Computed values

ScAlN2 in P-4m2, -1% biaxial strain in the (110) plane
functional: PET-MAD-S 1.6+D3(BJ) (machine-learned potential)
volume: 12.2 Å³/atom

Ag₂Rh in I4/mmm, No. 139
functional: r2SCAN+rVV10
net spin moment: 0.26 μB/atom